gas-phase reaction Si(NEt2)4 + H2O → Si(NEt2)3(OH) + HNEt2 | transition-state theory on r²SCAN-D4//PBE0-D3(BJ) (remark: not checked against measurements; the barrier from the reactants' complex may be much higher) | lg(k′/s⁻¹) at 200 °C and 100 Pa coreactant partial pressure, pseudo-first-order: -10.3 | lg(k′/s⁻¹) at 300 °C and 100 Pa coreactant partial pressure, pseudo-first-order: -8.2 | lg(k′/s⁻¹) at 400 °C and 100 Pa coreactant partial pressure, pseudo-first-order: -6.7
Ca- and Mo-codoped o-ZrO$_{2}$ (Pca2₁), Ca at 3.12% and Mo at 3.12% of the cation sublattice, cell and ions relaxed to zero stress, single Zr$_{30}$CaMoO$_{64}$ SQS cell, single-domain state, 1 along the long axis, 3 along P measured from the fluorite phase | DFT-LDA (remark: not checked against measurements) | piezoelectric strain coefficient d$_{33}$: -3.6 pm/V | piezoelectric strain coefficient d$_{31}$: -1.8 pm/V | piezoelectric strain coefficient d$_{32}$: -2.8 pm/V | piezoelectric strain coefficient d$_{15}$: -2.2 pm/V | piezoelectric strain coefficient d$_{24}$: 9.8 pm/V | d33,f (clamped film, along c): -5.15 pm/V
model native oxide of Cu: Cu$_{2}$O(100), bridging OH coverage 5.6 per nm², tricarbonyl(trimethylenemethane)ruthenium adsorbed on a full inhibitor layer of bis(dimethylamino)dimethylsilane (bound by SiMe2(NMe2)2 + H* → SiC4H12N* + C2H7N; 1.4 per nm²), 1.43 nm² periodic slab, gas held at 10 Pa | transition-state theory on optB88-vdW//r²SCAN+rVV10 (remark: not checked against measurements; with estimated vibrations) | log10 of the equilibrium fractional coverage by the intact molecule at 250 °C, ignoring reactions: -7.2
COH(a) → CO(a) + H(a) step on the C49-TiSi$_{2}$(021) slab terminated by Si (bulk cell with a < c < b) | r²SCAN+rVV10//rev-vdW-DF2 (remark: the same calculation in rev-vdW-DF2 missed its lab check) | activation energy from the adsorbed reactant: 0.80 eV